1. Ni$_{2}$GeO$_{4}$ (Fd$\bar{3}$m, no. 227): r2SCAN+U+rVV10 shear elastic modulus 92 GPa, Young modulus 240 GPa
2. La3In4Ge (I4/mcm): r²SCAN formation enthalpy -0.73 eV per atom